r2SCAN gives Mo substituting for Cd in chalcopyrite CdGeAs2 in I-42d (1 in 8) a lattice parameter a of 5.929 Å, a c lattice constant of 11.43 Å, an avg. dopant–NN distance (4 neighbors) of 2.444 Å and a lattice volume change on a per-atom basis of -0.768 %.

r2SCAN gives monoclinic Sn2Zn2CaBa in C2/m (remark: doubtful: it relaxed to a cell whose proportions differ from the given one's by over 8%) a DOS within ~0.4 eV of E_F of 0.214 states/eV per atom.